{"formula": "SiH3N(CH3)2 on Ni/Si-terminated NiSi(111) with 1.7 preadsorbed CH2CHCH2 per nm²", "case": "1.16 nm² surface supercell", "xc": "rev-vdW-DF2", "remark": "an adsorbed state may be short-lived", "shortest N-Si distance (adsorbate N, surface Si) [angstrom]": 2.01, "shortest Si-Ni distance (adsorbate Si, surface Ni) [angstrom]": 2.36, "minimum Si(ads)-Si(surf) bond distance [angstrom]": 2.58, "shortest H-Ni distance (adsorbate H, surface Ni) [angstrom]": 1.55, "d_C–N of the adsorbed species [angstrom]": 1.49, "d_N–Si of the adsorbed species [angstrom]": 1.96}
{"formula": "SiN adsorbed on Si-terminated CoSi2(111)", "xc": "rev-vdW-DF2", "shortest N-Si distance (adsorbate N, surface Si) [angstrom]": 1.69, "shortest N-Co distance (adsorbate N, surface Co) [angstrom]": 2.08, "shortest Si-Co distance (adsorbate Si, surface Co) [angstrom]": 2.44, "minimum Si(ads)-Si(surf) bond distance [angstrom]": 2.62, "d_N–Si of the adsorbed species [angstrom]": 1.68}